Compound & Symmetry & Functional & Result \\
\hline
Pt2Ni3Ge4 & P3m1 & DFT-r2SCAN & mass per unit volume 10.75 g cm⁻³; average nearest-neighbor distance 2.437 Å; cell parameter a 3.851 Å; lattice constant c 10.30 Å; Ge-site bond distance averaged over the first neighbor shell 2.541 Å \\
rhombohedral Sn2Pb3Se3Te2 & R-3m & DFT-r2SCAN & mass per unit volume 7.325 g cm⁻³; average nearest-neighbor distance 3.112 Å; cell parameter a 4.425 Å; lattice constant c 54.19 Å; ⟨d_NN⟩ (Pb site, 6-fold coordination) 3.187 Å \\
orthorhombic Ru-Fe-Zn compound RuFeZn4 & Pmmm & DFT-PBEsol & mass per unit volume 8.918 g cm⁻³; average nearest-neighbor distance 2.593 Å; cell parameter a 2.602 Å; b-axis lattice constant 3.717 Å; lattice constant c 8.057 Å; ⟨d_NN⟩ (Zn site, 12-fold coordination) 2.640 Å \\
monoclinic Zn2SiAs3 & Cm & DFT-r2SCAN & mass per unit volume 4.931 g cm⁻³; average nearest-neighbor distance 2.379 Å; cell parameter a 6.958 Å; b-axis lattice constant 12.03 Å; lattice constant c 3.609 Å; conventional-cell β 121.2 ° \\